the (0001) Ge4SbPTe4 surface (space group R3m, no. 160) was studied in r²SCAN (remark: may be polar), where its E_surf equals 0.13 J/m^2.
Within r²SCAN, the (101) surface of Zn2SnSiAs4 (space group I-4) (remark: may be polar) is found to have an E_surf of 0.84 J/m^2.
Within r²SCAN, the (001) surface of Li6Pd5As (space group C2/m) is found to have an E_surf of 0.97 J/m^2.
the (0 1 0) Pd5Ag3Au4 surface (space group Pmm2, no. 25) was studied in r²SCAN, where its E_surf equals 1.38 J/m^2.
The (30-1) surface of Sr2CaGe2N2 (space group P21/m) was studied in r²SCAN, where its E_surf equals 0.84 J/m^2.
Within r²SCAN, the (0001) CaY3O2N2 surface (space group P3m1, no. 156) is found to have an E_surf of 0.54 J/m^2.
Within r²SCAN, the (1 1 0) Ca2LaGeN surface (space group P4/mbm, no. 127) is found to have an E_surf of 1.08 J/m^2.
the (21-30) PdP surface (space group P6_3/mmc, no. 194) was studied in r²SCAN, where its E_surf equals 0.58 J/m^2.
Within r²SCAN, the (1 0 0) La3Pd3Se4 surface (space group I-43d, no. 220) (remark: perhaps lowered by a distortion) is found to have an E_surf of 0.53 J/m^2.
Within PBEsol, the (0001) Ti3SiB4 surface (space group P-6m2, no. 187) is found to have an E_surf of 2.95 J/m^2.
The (1-10) surface of (C2H6)(CH4)(HCl)2(PBrF2) (space group P1) was studied in r2SCAN+rVV10, where its E_surf equals 0.09 J/m^2.
the (1 1 0) ordered Ba0.5Ca0.5Sn3 surface (space group P4/mmm, no. 123) was studied in LDA, where its E_surf equals 0.61 J/m^2.